Computed values

individual Cr atom on the (111) surface of Al | r²SCAN+rVV10 | adatom–Al bond length (shortest) at the lowest-barrier diffusion transition state: 2.61 Å | adatom z coordinate at the saddle point of the easiest hop, with the clean surface's topmost atom at z = 0: 2.03 Å | abs(μ_spin) on the adatom (Hirshfeld, easiest-hop saddle): 4.58 μ_B